Calculations on the deprotonation of [Mg(C$_4$H$_4$O$_6$)(H$_2$O)$_5$] in water to give [Mg(C$_4$H$_3$O$_6$)(H$_2$O)$_4$]⁻, H$_2$O and H⁺ (ligand, in any protonation state: L-tartrate) with ωB97M-V/SMD//B3LYP-D4 with 12 explicit outer waters (remark: this method missed its lab check; the method's mean absolute error on like measurements is 1.6 log units) yield a dissociation constant (pKa, 25 °C) of 10.1 and a standard reaction free energy ΔG° at 25 °C of 57.5 kJ mol⁻¹.
Calculations on [Mn(C$_2$H$_3$O$_2$)(H$_2$O)$_4$]⁺(aq) + H$_2$O(aq) ⇌ [Mn(C$_2$H$_3$O$_2$)(OH)(H$_2$O)$_4$](aq) + H⁺(aq) (ligand, in any protonation state: acetate) with PBE0-D3(BJ)/SMD//B3LYP-D4 with 12 explicit outer waters (remark: the same calculation in ωB97M-V/SMD missed its lab check; the method's mean absolute error on like measurements is 2.2 log units; a structure keeps a stray imaginary mode) yield a dissociation constant (pKa, 25 °C) of 7.9.
With r²SCAN-D4/SMD//B3LYP-D4 with 12 explicit outer waters, we obtain for the deprotonation of [Ag(C$_5$H$_7$O$_2$)(H$_2$O)$_2$] in water to give [Ag(C$_5$H$_7$O$_2$)(OH)]⁻, H$_2$O and H⁺ (ligand, in any protonation state: acetylacetonate) (remark: the same calculation in ωB97M-V/SMD missed its lab check; the method's mean absolute error on like measurements is 2.6 log units) a dissociation constant (pKa, 25 °C) of 7.4.
With LC-ωPBE-D3(BJ)/SMD//B3LYP-D4 with no outer waters and a literature proton hydration energy, we obtain for H⁺ release from [Cu(C$_3$H$_4$N$_2$)$_2$(H$_2$O)$_4$]²⁺ yielding [Cu(C$_3$H$_4$N$_2$)$_2$(OH)(H$_2$O)$_2$]⁺ + H$_2$O in water (ligand, in any protonation state: pyrazole) (remark: the same calculation in ωB97M-V/SMD missed its lab check; the method's mean absolute error on like measurements is 4.1 log units) a dissociation constant (pKa, 25 °C) of 5.9.